DFT results

[PET-OMat-S (machine-learned potential)] LaPd2GaGe (P4/nmm): VRH shear modulus G = 22.07 GPa, VRH Young's modulus = 61.71 GPa, elastic constant C11 = 139.7 GPa, elastic constant C12 = 63.41 GPa, elastic constant C13 = 95.74 GPa, elastic constant C33 = 119.0 GPa
[DFT-LDA] Ba2SrS3 (Immm), (100) surface, film thickness 11.0 Å: EA = 2.43 eV
[HSE12s] Na2Li2NpO5 (Cm): calculated electronic band gap = 4.36 eV
[PBEsol+SOC] B3 BeSe, beryllium-site rhodium (Rh_{Be}), 1 of 27 replaced: M_tot per cell = 2.993 μ_B, maximum local spin moment = 1.544 μ_B, magnitude of the largest atomic orbital magnetic moment = 0.180 μ_B
[HSE06 hybrid DFT] HgP2 (P43212), (001) surface, 4.9 Å film: IP = 5.09 eV
[MACE-MPA-0 (machine-learned potential)] Sc5PS4 (Immm) (remark: without LO-TO splitting): maximum zone-center phonon frequency (no LO-TO splitting) = 334 cm⁻¹
[optB88-vdW] Ir3Pt (I4/mmm): density of states within about 0.4 eV of the Fermi energy = 1.111 states/eV per atom
[r2SCAN meta-GGA] Sr4O3 (P-43m): density = 3.559 g/cm³, unit-cell edge length a = 5.707 Å, average distance d_avg from Sr to the 3 nearest atoms = 2.431 Å
[MACE-MPA-0 (machine-learned potential)] Sr2AgGeSi2 (Fmmm), neutral Sr vacancy (next to 2 Ag, 2 Ge and 8 Si), 24-atom cell, from the pure elements: formation energy E_f = 3.03 eV
[HSE06 hybrid DFT] Ta3Nb4Mn (P4/mmm), (110) surface, film thickness 4.5 Å (remark: doubtful: it includes the strain energy of another functional's geometry): surface energy σ = 2.04 J/m²
[rev-vdW-DF2] K2Li2SeTe (P4mm), neutral selenium vacancy (V_{Se}), 48-atom simulation cell: calculated largest Eg near the Fermi energy = 1.602 eV, calculated E_gap (HOMO-LUMO) = 0.915 eV
[r2SCAN meta-GGA] TlSe-type InGaTe2 (I4/mcm), S substituting for Te, 6.25% S: unit-cell edge length a = 8.523 Å, length of lattice vector c = 6.734 Å, average bond length at the dopant site (2 nearest neighbors) = 2.302 Å, relative change in volume per atom = -1.140 %
[DFT-LDA] Fe4Pt4Ni (I4/mmm) (remark: doubtful: it includes the strain energy of another functional's geometry): enthalpy of formation = -0.08 eV per atom
[r2SCAN meta-GGA] YIr2Si2 (Cmme), Hf substituting for Y, 1 in 6: unit-cell edge length a = 5.793 Å, unit-cell edge length b = 5.796 Å, length of lattice vector c = 9.791 Å, average bond length at the dopant site (16 nearest neighbors) = 3.137 Å, relative change in volume per atom = -1.048 %
[r2SCAN meta-GGA] Ga8PAs7 (I-42m), gallium-site lead (Pb_{Ga}) (next to 3 As and 1 P), 1 of 16 replaced: unit-cell edge length a = 5.699 Å, length of lattice vector c = 22.75 Å, average bond length at the dopant site (4 nearest neighbors) = 2.713 Å, relative change in volume per atom = 3.044 %
[HSE06 hybrid DFT] Pd2Au3CuSn6 (P-3m1), (10-10) surface, film thickness 3.6 Å (remark: doubtful: it includes the strain energy of another functional's geometry): surface energy σ = 0.68 J/m²